[HISS] V₂MoSi₂ (space group No. 127): DOS near E_F (about ±0.4 eV) = 0.410 states/eV per atom
[HSE12s] NiCu₂Zn₃ (space group No. 164), neutral antisite Cu on the Zn sublattice (next to 7 Cu and 1 Ni), 36-atom cell: DOS near E_F (about ±0.4 eV) = 0.265 states/eV per atom
[r2SCAN+SOC] Ca₂InGaN₂ (space group No. 99): DOS near E_F (about ±0.4 eV) = 0.098 states/eV per atom
[DFT-LDA] Ta2PtAl3 (space group R-3m), neutral Pt vacancy, 24-atom cell: DOS near E_F (about ±0.4 eV) = 0.531 states/eV per atom
[GGA-PBEsol] nickel disilicide (space group No. 225), Ni-site Mg, 1 in 16 (remark: doubtful): DOS near E_F (about ±0.4 eV) = 0.325 states/eV per atom
[r²SCAN] Hf₈Ga₂C₃N₃ (space group No. 164): DOS near E_F (about ±0.4 eV) = 0.225 states/eV per atom
[r²SCAN] Co3Ni4Al7 (space group Pm), neutral C interstitial, 28-atom cell: DOS near E_F (about ±0.4 eV) = 0.460 states/eV per atom
[r²SCAN] AuAg₂ (space group No. 70), Ag-site Cu (next to 8 Ag and 4 Au), 1 in 16: DOS near E_F (about ±0.4 eV) = 0.273 states/eV per atom
[GGA-PBEsol] TiIrRh₂ (space group No. 123): DOS near E_F (about ±0.4 eV) = 0.832 states/eV per atom, ΔE_mix vs. Pm-3m TiIr₃ and Pm-3m TiRh₃ = -2.120 meV atom⁻¹
[r²SCAN] GaB₃N₂P₂ (space group No. 8), Ga-site In (3-fold site), 1 in 4: DOS near E_F (about ±0.4 eV) = 0.098 states/eV per atom
[r²SCAN] CaTaPd6 (space group P4/mmm), Cu substituting for Pd (next to 4 Ca and 8 Pd), 1 in 24 (remark: doubtful): DOS near E_F (about ±0.4 eV) = 0.190 states/eV per atom
[HSE] W₂Ir₃Co₃ (space group No. 187), neutral missing W atom (site 1 of 2), 24-atom cell: DOS near E_F (about ±0.4 eV) = 0.341 states/eV per atom, spin polarisation near the Fermi level = -1.15 %, total spin moment m_s of the cell = 16.82 Bohr magnetons, maximum spin magnetic moment on a single atom = 2.012 Bohr magnetons